Simulation summary

When bis(ethylcyclopentadienyl)ruthenium adsorbed on a full inhibitor layer of butanoic acid (bound by nPrCOOH → C4H7O2* + ½ H2; 5.6 per nm²) on clean TiN(100) (at a gas pressure of 10 Pa, in a 1.78 nm² simulation cell) is calculated with transition-state theory on optB88-vdW//r2SCAN+rVV10 (remark: not checked against measurements; with estimated vibrations), the log10(equilibrium coverage) of the molecularly adsorbed species at 250 °C, as a fraction of sites and with reactions neglected is -7.5.